First-principles data

MS-B86bl gives a Br-on-Se substitution in monoclinic Bi3Te2Se2 (C2/m) (doped with 25% bromine) a DOS within ~0.4 eV of E_F of 0.412 states/eV per atom.
DFT-PBEsol gives the neutral Al vacancy in monoclinic Ga2AlP3 (Cc) (periodic cell with 48 atoms) (remark: doubtful: the moment doesn't fit the electron count, so bands are partly filled on this k-mesh) a theoretical largest energy gap near the Fermi level of 1.223 eV and a theoretical E_LUMO − E_HOMO of 0.000 eV.
HISS predicts that Ti substituting for In in AuIn2 (Fm-3m) (12.5% Ti) has a DOS within ~0.4 eV of E_F of 0.373 states/eV per atom, a spin polarization near the Fermi level of 16.40 %, a net spin magnetic moment per cell of 1.806 Bohr magnetons and a largest single-site spin moment (m_max) of 1.487 Bohr magnetons.
DFT-HSE06 gives triclinic Y5ScAsS5 (P1) a cell volume per atom of 20.9 Å3/atom.
DFT-PBEsol gives a Se-on-Br substitution in tetragonal Cs2NiBrCl5 (I4mm) (on 1 of 4 sublattice sites) a net spin magnetic moment per cell of 1.003 Bohr magnetons and a largest single-site spin moment (m_max) of 0.658 Bohr magnetons.
r2SCAN+rVV10 predicts that the neutral Au vacancy (site 2 of 2) in tetragonal CrAu3 (I4/mmm) (periodic cell with 32 atoms) has a DOS within ~0.4 eV of E_F of 0.288 states/eV per atom, a net spin magnetic moment per cell of 0.000 Bohr magnetons and a largest single-site spin moment (m_max) of 3.929 Bohr magnetons.
MACE-MPA-0 (machine-learned potential) gives cubic FeAu2Zn (Fm-3m) a cell volume per atom of 15.7 Å3/atom.
DFT-PBEsol gives a neutral Sb-on-Ni antisite (next to 8 Ni and 4 Sb) in Ni6InSb (P4/mmm) (32-atom cell) (remark: doubtful: the average over energy may be far from the value at the Fermi level itself, and can even change the other way) a DOS within ~0.4 eV of E_F of 0.653 states/eV per atom.
DFT-HSE06 predicts that a Zn-on-Co substitution (site 9 of 11) in trigonal Co11Pd3 (P3m1) (doped with 9.09% zinc) has a DOS within ~0.4 eV of E_F of 0.253 states/eV per atom, a spin polarization near the Fermi level of -9.15 %, a net spin magnetic moment per cell of 21.95 Bohr magnetons and a largest single-site spin moment (m_max) of 2.344 Bohr magnetons.
DFT-HSE06 gives Cd substituting for Li in CsLi2H6N3 (Cmcm) (25% Cd) a theoretical largest energy gap near the Fermi level of 2.671 eV and a theoretical E_LUMO − E_HOMO of 0.000 eV.
SevenNet-0 (machine-learned potential) predicts that Mn substituting for Cu (site 1 of 2) in YbCu2 (P63/mmc) (1 in 24) has a ΔE_sub of 1.04 eV.
DFT-PBEsol predicts that the (100) face of orthorhombic CuInTe2 (Pmn21) (film 4.4 angstroms in thickness) has a valence band maximum below the vacuum level of 4.92 eV.
mBEEF predicts that the (010) face of monoclinic Hg3Se2Te (Cc) (film 6.7 angstroms in thickness) (remark: doubtful: it includes the strain energy of another functional's geometry) has a surface energy σ of 0.14 J/m².
DFT-r2SCAN predicts that the (100) face of tetragonal CeAgAs2 (P4/nmm) (film 4.0 angstroms in thickness) has a net magnetization of 0.16 μB/atom.
DFT-PBEsol gives Fe substituting for Zn in Zr3Zn4Se (I4/mcm) (1 in 16) a DOS within ~0.4 eV of E_F of 0.512 states/eV per atom, a spin polarization near the Fermi level of -3.24 % and a largest single-site spin moment (m_max) of 1.295 Bohr magnetons.
PET-OMAD-S (machine-learned potential) gives NbW4 (C2/m) a ΔE_f of -0.03 eV atom⁻¹.
rev-vdW-DF2 predicts that a sheet of 1T-HfTe2 (P-3m1) (1 layer) has a DOS within ~0.2 eV of E_F of 0.290 states/eV per atom.
DFT-HSE06 gives orthorhombic Ti3PdPt2Ge2Si (Amm2) (remark: doubtful: it includes the strain energy of another functional's geometry) a ΔE_f of -0.91 eV atom⁻¹.
DFT-r2SCAN predicts that monoclinic SrGaP2O8 (C2/m) has a DOS within ~0.4 eV of E_F of 0.625 states/eV per atom.
r2SCAN+D4 predicts that the (100) face of orthorhombic AgInS2 (Pmn21) (film 4.1 angstroms in thickness) has a valence band maximum below the vacuum level of 5.69 eV.
DFT (LDA) predicts that rhombohedral ordered Fe2Se1.5S1.5 (R32) has a theoretical E_gap of 0.00 eV.
DFT-r2SCAN gives an In-on-Sn substitution in monoclinic Cu2HgSnSe2Te2 (C2) (doped with 16.7% indium) a lattice constant a of 13.36 Å, a b-axis length of 6.044 Å, a unit-cell parameter c of 6.048 Å, an average nearest-neighbor distance at the 4-coordinate dopant site of 2.707 Å and a relative change in mean atomic volume of -0.153 %.
DFT-r2SCAN gives orthorhombic TaRuNiCu (Pmmm) a DOS within ~0.4 eV of E_F of 0.341 states/eV per atom.
r2SCAN+SOC predicts that Ta substituting for Ti in TiRhPdCu (Pmmm) (1 in 8) has a DOS within ~0.4 eV of E_F of 0.503 states/eV per atom.